Calculated properties

crystal	symmetry	case	theory	result
Ca₃UO₆ (tricalcium uranate)	R3̄	-	r2SCAN	energy separation between the two highest valence bands 0.00 eV
DyOF	R-3m	-	r2SCAN	m_h* (ab plane) 1.8 m_e
LaCu2Zn	Pnma	-	r2SCAN	Cu–Cu nearest-neighbor distance 2.54 Å; shortest Cu–Zn bond length 2.54 Å; shortest La–Cu bond length 2.82 Å
Ti-Cu-In compound TiCu₄In	F4̄3m	-	r2SCAN	electric field gradient V_zz at Ti 0.85 ×10²¹ V/m²; (V_xx − V_yy)/V_zz at the Ti site 0.00; Ti quadrupolar coupling magnitude 5.09 MHz; highest Ti NQR frequency 1.09 MHz; electric field gradient V_zz at Cu -5.57 ×10²¹ V/m²; (V_xx − V_yy)/V_zz at the Cu site 0.02
rubidium cadmium oxide Rb₂Cd₂O₃	P2₁/c	-	r2SCAN	m_e* (DOS) 0.23 m_e; electron effective density of states (Nc) at 300 K 2.7e+18 cm^-3; ΔE to next CB 3.54 eV; hole effective mass m_h* 1.4 m_e; hole density-of-states effective mass 2.1 m_e; effective DOS N_v (T = 300 K) 7.6e+19 cm^-3
yttrium tantalum oxide Y₆TaO₁₂	R3̄	-	r2SCAN	bulk modulus B_0 163 GPa
Ba-Rh-Ga compound Ba₂RhGa₃	P6₃/mmc	-	r2SCAN	shear modulus 24.0 GPa; modulus of elasticity 60.7 GPa; Poisson coefficient 0.26; density ρ 6.62 g/cm³; bulk modulus −V(∂P/∂V) 37.9 GPa; universal anisotropic index 1.1
V3Ni4Si4	Immm	-	r2SCAN	computed bandgap energy 0.00 eV
Mn3Ir	Pmmn	-	r2SCAN	Mn–Mn nearest-neighbor distance 2.62 Å; shortest Mn–Ir bond length 2.67 Å
nickel iron telluride Ni₃FeTe₄	P4̄3m	-	r2SCAN	shortest Ni–Te bond length 2.49 Å; shortest Fe–Te bond length 2.55 Å
K6PdAs2	R-3m	-	r²SCAN+rVV10	m_e* (DOS) 0.26 m_e; electron effective density of states (Nc) at 300 K 3.3e+18 cm^-3; ΔE to next CB 2.24 eV; hole effective mass m_h* 2.9 m_e; hole density-of-states effective mass 7.7 m_e; effective DOS N_v (T = 300 K) 5.3e+20 cm^-3
Li₆BrCl₅	C2/m	-	HSE06	computed min. direct gap 7.25 eV; computed electronic band gap E_g with SOC included 7.15 eV
Ba2Au3SnSb4	P-4m2	121Sb Mössbauer spectrum	r²SCAN+rVV10	mean IS (vs. InSb) -0.84 mm/s
Y2Pd9In	P4/mmm	-	r2SCAN	enthalpy of formation -0.75 eV per atom
titanium chromium zinc carbide Ti₂Cr₄Zn₃C₃	C2/c	-	r2SCAN	electric field gradient V_zz at Ti 2.24 ×10²¹ V/m²; (V_xx − V_yy)/V_zz at the Ti site 0.16; Ti quadrupolar coupling magnitude 13.4 MHz; highest Ti NQR frequency 2.86 MHz
PbTiO₃ (lead titanate)	P2₁/c	-	HSE06	computed bandgap energy 3.14 eV
RbSi₂O₅H	Pna2₁	-	r2SCAN	m_e* (DOS) 0.49 m_e; electron effective density of states (Nc) at 300 K 8.7e+18 cm^-3; ΔE to next CB 0.88 eV; hole effective mass m_h* 13 m_e; hole density-of-states effective mass 13 m_e; effective DOS N_v (T = 300 K) 1.1e+21 cm^-3
lanthanum cobalt telluride La₃CoTe	Pnma	-	r²SCAN+rVV10	Drude plasma energy ħΩ_p 1.68 eV; RMS Fermi velocity 2.78 ×10⁵ m/s; electrical resistivity times electron MFP 50.4 ×10⁻¹⁶ Ω m²; min. plasma freq. 0.90 eV; maximum plasma frequency 2.33 eV; resistivity × MFP along the best axis 28.2 ×10⁻¹⁶ Ω m²
indium titanium telluride InTi₄Te₈	R3m	-	r²SCAN+rVV10 shifted to the HSE06 gap	computed excess of the optical onset over the energy gap 0.10 eV; threshold energy for direct absorption of 10 per micrometer 0.93 eV; direct-transition absorption coefficient α(589 nm) 31 per μm; ideal solar cell efficiency for a 0.5 μm thick absorber with direct absorption only 20.5 %
Mg-Au-Zn compound Mg₄Au₂Zn	R3̄m	-	r2SCAN	volume per atom 19.0 Å3/atom
SrCa2	P-3m1	-	r2SCAN	volume per atom 47.3 Å3/atom
gold iridium telluride AuIrTe₂	R3̄m	-	r²SCAN+rVV10 shifted to the HSE06 gap	real part of the refractive index at 589 nm with the electric field perpendicular to c 4.30; refractive index for 589 nm light polarised parallel to the c-axis 5.18
La-Au-Zn-Ga compound La₂Au₄Zn₃Ga	P4̄m2	-	r2SCAN	density of states at the Fermi level 0.62 per eV per atom
Ca₄Sb₆O₁₉	I23	-	r2SCAN	enthalpy of formation -2.11 eV per atom
tantalum copper phosphide Ta₂CuP	P2₁/m	-	r2SCAN	occupation n_5d per Ta atom 4.3; normalized first moment of the occupied Ta 5d projected density of states about E_F -3.06 eV; occupation n_3d per Cu atom 9.5; normalized first moment of the occupied Cu 3d projected density of states about E_F -4.59 eV; occupation n_3p per P atom 3.7; normalized first moment of the occupied P 3p projected density of states about E_F -5.83 eV
Sr-Pd-In compound SrPd₂In₂	I4/mmm	-	r2SCAN	imaginary part of the interband dielectric function at 0.5 eV 65; imaginary part of the interband dielectric function at 0.75 eV 65; imaginary part of the interband dielectric function at 1 eV 35; imaginary part of the interband dielectric function at 1.25 eV 22; imaginary part of the interband dielectric function at 1.5 eV 17; imaginary part of the interband dielectric function at 2 eV 6.7
uranium gold germanide UAuGe	P6₃/mmc	-	r2SCAN	worst-axis resistivity scaling figure of merit ρ_0 × λ 42.3 ×10⁻¹⁶ Ω m²
Ca2Cu3InGe4	P-4m2	-	r2SCAN	C11 122 GPa; C12 52.2 GPa; C13 53.9 GPa; C33 152 GPa; C44 37.4 GPa; C66 37.0 GPa
Mo-Rh-Cu compound MoRh₂Cu	I4/mmm	-	r2SCAN	Bader partial charge averaged over Mo sites 0.99 e; Bader partial charge averaged over Rh sites -0.50 e; Bader partial charge averaged over Cu sites 0.01 e
BaSiO3	C2/c	-	r²SCAN+SOC	r2SCAN-calculated gap including spin-orbit effects 5.20 eV
Fe4CoPd15	P4/mmm	-	r2SCAN	shortest Fe–Pd bond length 2.71 Å; shortest Co–Pd bond length 2.72 Å; Pd–Pd nearest-neighbor distance 2.72 Å
francium thallium chromium fluoride Fr₂TlCrF₆	Fm3̄m	-	r²SCAN+U	paramagnetic Curie–Weiss temperature -1.3 K